DFT results

When the reaction HI(g) → I(surface) + 1/2 H2(g) on initially unpassivated ruthenium (10-10) surface with iodine adsorbed to an areal density of 2.2 atoms/nm² (surface unit cell of 0.92 nm²) is calculated with RPBE//r2SCAN+rVV10 (remark: r2SCAN+rVV10 missed its lab check; r2SCAN+rVV10's magnetism here may be an artefact), the cumulative average reaction energy up to this coverage, starting from zero is -1.86 eV.
We ran r2SCAN+rVV10 on the reaction NH2(surface) + HCl(g) → Cl(surface) + NH3(g) on GaN(10-10) terminated by one NH2 per top Ga and one H per top N, after NH2→Cl substitution of 4.1 per nm² (surface unit cell of 0.99 nm²) (remark: not checked against measurements) and found that its cumulative average reaction energy up to this coverage, starting from zero is -1.05 eV and its ΔE_r averaged over the coverage interval starting at 2.0 nm⁻² and ending at this coverage is -0.96 eV.